Simulation summary

DFT-r2SCAN gives monoclinic CaMnSe₂O₈ (space group C2/m) a lowest optical-branch frequency at the BZ center (negative for an imaginary mode) of 46.33 cm-1.
SevenNet-0 (machine-learned potential) predicts that monoclinic Ca-La-Y-Zn compound Ca₄La₃YZn₄ (space group Cm) has a formation energy per atom of -0.19 eV/atom.
DFT-PBEsol gives NaLi2N (space group I-4m2) (remark: doubtful; without LO-TO splitting) a top zone-centre optical mode of 689 cm-1.
r2SCANh predicts that SiGe (space group P-6m2) (remark: doubtful: it includes the strain energy of another functional's geometry) has a ΔE relative to the ZB phase of 12.06 meV atom⁻¹.
OFR2 predicts that PdCu (space group R-3m) (on the lattice of PdAg) has an electronic DOS in a window of about ±0.2 eV centered on the Fermi energy of 0.564 states/eV per atom and a mean Fermi velocity ⟨vF⟩ of 5.664 10⁵ m/s.
PET-OMat-S (machine-learned potential) predicts that monoclinic La₂AgAuIn₂Ga₄ (space group C2) (biaxial ε∥ = -0.8%, (001) plane) has a lowest optical-branch frequency at the BZ center (negative for an imaginary mode) of 37.99 cm-1.
DFT (LDA) gives In2CoNiSb2 (space group R3m) (+1% biaxial strain in the (10-10) plane, other dimensions held) an electronic DOS in a window of about ±0.2 eV centered on the Fermi energy of 0.420 states/eV per atom.
SevenNet-l3i5 (machine-learned potential) predicts that tetragonal Mn-Co-Zn compound MnCoZn₄ (space group P4/mmm) (remark: doubtful: it relaxed to a cell whose proportions differ from the given one's by over 8%) has a formation energy per atom of 0.01 eV/atom.